Computed values

[r2SCAN+rVV10] hydroxylated (101) surface of α-cristobalite SiO₂ with 4.9 single silanol groups nm⁻², etch step (*O)3Si(OH) + H2O(g) → (*O)2Si(OH)2 + *OH (H2O breaking the Si-O back bond), 1.63 nm^2 surface supercell: r(Si–O) for the newly formed bond, product = 1.64 Å, r(O–H) for the newly formed bond, product = 0.97 Å